crystal	space group	case	theory	result
CoNi3CuAl5	P4mm	-	BEEF-vdW	density of states within about 0.4 eV of the Fermi level 0.396 states/eV per atom; spin polarisation near the Fermi level 3.57 %; largest spin moment on one atom 0.478 μB
MgCd2Zn2S5	Cm	-	PET-MAD-S 1.6 (machine-learned potential)	volume 22 Å³ per atom
TaNbMo2	P4/mmm	(1 1 0) face, 4.5 Å thin film	DFT (LDA)	calculated band gap 0.0 eV
HP-clinoenstatite MgSiO3	-	substitutional Sb impurity at the Si site, dopant: Sb, 25%	DFT (LDA)	net spin moment of the cell 0.974 μB; largest spin moment on one atom 0.208 μB